Computed values

Formula, Symmetry, System, Functional, Remark, Result
TiP2S6, "R3, No. 146", "2D form, 1-layer slab", rVV10, -, electron affinity 5.1 eV
GaAl3AsSb3, P3m1, "(11-20) surface, 10.7 Å film", HSE06, -, computed smallest direct gap 1.614 eV
Sc2Rh4Cu2B, "I4/mmm, No. 139", "neutral Sc antisite on the Cu site, 36-atom supercell, referenced to the pure elements", HSE06, doubtful: it includes the strain energy of another functional's geometry, defect formation energy -0.4 eV
Rb2SrCaAs2, "P-4m2, No. 115", "Si on the As site, 1 in every 8 substituted", DD-PBE0, -, computed widest gap near the Fermi level 1.168 eV; computed gap between filled and empty levels 1.168 eV; net spin moment of the cell 1 μB
BaInP, "P4/nmm, No. 129", -, PET-OMAD-S (machine-learned potential), -, elastic constant C44 11.08 GPa; Poisson's ratio (Hill average) 0.259; longitudinal speed of sound in a polycrystal 3.388 km/s; transverse speed of sound in a polycrystal 1.933 km/s; elastic Debye temperature 201.3 K
SrSn2Ge2(11-20), "P-3m1, No. 164", d_slab = 9.6 Å, PBEsol+D3(BJ), -, density of states within about 0.2 eV of the Fermi level 0.541 states/eV per atom
TiNiAl6, "C2/m, No. 12", -, LDA, -, computed band gap 0.0 eV
Ru4Co, -, "thin film exposing the (0001) face, approximately 11 Å thick, {111} in cubic notation, with iron replacing the outermost ruthenium", HSE06, -, density of states within about 0.2 eV of the Fermi level 0.488 states/eV per atom; spin polarisation near the Fermi level -32.61 %; largest spin moment on one atom 3.428 μB